DFT results

Sn3Sb2Te6 (C2/m, monoclinic)
functional: PET-OMAD-S (machine-learned potential)
shear modulus (Hill average): 15.87 GPa
Young's modulus (Hill average): 41.85 GPa

HfZrCN (P4/mmm, tetragonal)
functional: MS2
volume: 12 Å³/atom